DFT results

Within r2SCAN ΔSCF on r2SCAN+rVV10 geometries, a surface Cu atom (bonded to 9 Cu, and to Br and Sn of the adsorbate; level with the adsorbate-free surface's top heavy atom; one of 2 alike) beside reacted SnBr4 (split into Br2Sn (on Cu) and 2 × Br (on Cu)) on clean Cu(111) (adsorbed at a surface density of 1.14 × 10¹⁴ per cm²) (remark: its lab check passed, but had no case like this; other products may be lower) is found to have a core-level Cu 2p3/2 binding energy (from the Fermi level, calibrated to one measured line) of 932.79 eV, a core-level Cu 2p3/2 binding-energy shift (relative to the substrate's own line) of -0.01 eV, an initial-state part of the Cu 2p3/2 shift (relative to the substrate's own line) of -0.17 eV and a final-state (screening) part of the Cu 2p3/2 shift (relative to the substrate's own line) of 0.16 eV.